First-principles data

According to r2SCAN+U, orthorhombic CoPO4 (Pnma) (at 600 K) has a 50% thermal conductivity accumulation frequency of 72 1/cm and a 90% thermal conductivity accumulation frequency of 200 1/cm.

At the r²SCAN level, cubic IrMnTiGe (F-43m) (at 600 K) shows a 50% thermal conductivity accumulation frequency of 88 1/cm and a 90% thermal conductivity accumulation frequency of 223 1/cm.